DFT results

Task: estimate the DFT-r2SCAN result for RhGeTe (space group P2₁).
Answer: energy of formation -0.41 eV per atom

Task: estimate the DFT-r2SCAN result for Ta5GeSi2 (space group I4/mcm).
Answer: energy of formation -0.61 eV per atom